Formula	Space group	System	Method	Remark	Result
PtAg₂	P2/m, monoclinic	(001) slab, 12.3 Å film	MS-B86bl	doubtful: it includes the strain energy of another functional's geometry	surface energy 1.2 J/m2
MnFeGe	Pnma, orthorhombic	-	LDA	doubtful: it includes the strain energy of another functional's geometry	formation energy -0.1 eV/atom
La₄GeP₂	Cmcm, orthorhombic	-	vdW-DF3-opt2	-	theoretical band gap 0.0 eV
orthorhombic BeSiN₂	Pna2₁, orthorhombic	-	r2SCAN+D3(BJ)-ATM	-	theoretical widest gap near the Fermi level 5.796 eV; theoretical gap between filled and empty levels 5.796 eV
Be₁₂Ti	C2/m, monoclinic	-	r2SCAN	-	density of states within about 0.4 eV of the Fermi level 0.197 states/eV per atom
RbMg₄Bi₃	P4/mmm, tetragonal	neutral Rb vacancy, 32-atom cell, from the pure elements	HSE06	doubtful: it includes the strain energy of another functional's geometry	formation energy 2.5 eV
LiInP₂O₇	P2₁, monoclinic	-	CAM-B3LYP	-	theoretical widest gap near the Fermi level 9.505 eV; theoretical gap between filled and empty levels 9.505 eV
ordered PtSe₁.₆Te₀.₄	P-1, triclinic	substitutional S on the Se site (site 1 of 4), 1 in 16	SevenNet-l3i5 (machine-learned potential)	doubtful: it includes the strain energy of another functional's geometry	substitution energy 0.1 eV
Lu₃ScCS₃	Amm2, orthorhombic	-	PET-OMAD-S (machine-learned potential)	-	bulk modulus 101 GPa
Cd₅STe₃Se	Cm, monoclinic	-	r2SCAN	-	density 6.821 g/cm³; mean distance to the nearest neighbour 2.825 Å; lattice constant a 13.93 Å; lattice constant b 4.136 Å; lattice constant c 10.25 Å; β of the conventional cell 119.5 °
Sr₄Mg₃	P6/mmm, hexagonal	neutral Sr vacancy (8-fold site), 42-atom cell	HSE06	-	density of states within about 0.4 eV of the Fermi level 0.873 states/eV per atom
Zr3PtCu2Al3	P-62m	-	HSE06	doubtful: it includes the strain energy of another functional's geometry	formation energy -0.7 eV/atom
LaPd₆Te₂	Cm, monoclinic	neutral Pd vacancy (next to 4 La and 8 Pd), 36-atom cell	HISS	-	density of states within about 0.4 eV of the Fermi level 0.377 states/eV per atom
Mg₄PtPdGe₂	P-6m2, hexagonal	(11-20) slab, 6.6 Å film	r2SCAN	-	mean distance to the nearest neighbour 2.624 Å; distance between the film's outermost nuclei 4.793 Å; shortest distance between two atoms 2.422 Å
Ta16Cu2Au2Al3Ga	I422	-	PBEsol	-	formation energy -0.1 eV/atom
ScTaS4	P2/m	-	LDA	doubtful: the gap is so narrow that the bands may be crossed or inverted	theoretical band gap 0.0 eV
gamma-MnO₂	C2/m, monoclinic	(001) slab, 19.6 Å film	SevenNet-0 (machine-learned potential)	not the ground state	surface energy 0.6 J/m2
LaPd	P21/m	-	r2SCAN	-	density of states within about 0.4 eV of the Fermi level 0.747 states/eV per atom; shear modulus (Hill average) 18.25 GPa; Young's modulus (Hill average) 50.38 GPa; Poisson's ratio (Hill average) 0.380; longitudinal speed of sound in a polycrystal 3.447 km/s; transverse speed of sound in a polycrystal 1.515 km/s
Cd₈MgSnS₂Te₄Se₄	P2/m, monoclinic	-	PET-OMat-S (machine-learned potential)	-	formation energy -0.4 eV/atom
rhombohedral BaBiO₃	R-3, rhombohedral	substitutional Co on the Bi site (site 2 of 2), 1 in 6	r2SCAN	doubtful: the moment doesn't fit the electron count, so bands are partly filled on this k-mesh	net spin moment of the cell 3.092 μB; largest spin moment on one atom 2.652 μB
NaRhS₂	P-3m1, trigonal	-	PBEsol	-	hole mass (harmonic mean over directions) 1.283 m_e; shear modulus (Hill average) 37.21 GPa; Young's modulus (Hill average) 95.51 GPa; elastic constant C11 153.7 GPa; elastic constant C12 57.14 GPa
wolframite-type MgMoO₄	-	substitutional In on the Mo site, 1 in 4	optB88-vdW	-	net spin moment of the cell 3 μB; largest spin moment on one atom 0.722 μB
AgSn₂Bi	Cmcm, orthorhombic	-	HSE06	-	theoretical band gap 0.0 eV
NbAu₄	I4/m, tetragonal	(110) slab, 13.5 Å film	PBEsol+DMFT	-	largest lasting moment of a d shell in the paramagnet 0.386 μB; largest instantaneous moment of a d shell 1.870 μB; mass enhancement of the quasiparticles 1.199